Computed values

Q: What does HSE06+D3 give for C8H6Te2 (space group P21/c) (at 2 GPa)?
A: The maximum first-shell H–neighbour separation r_max is 1.086 Å and the relative change in volume ΔV/V_0 is -14.01 %.

Task: estimate the HSE06+D3 result for C4H4N8 (space group No. 14) (at 1.5 GPa).
Answer: maximum first-shell H–neighbour separation r_max 1.076 Å and relative change in volume ΔV/V_0 -8.394 %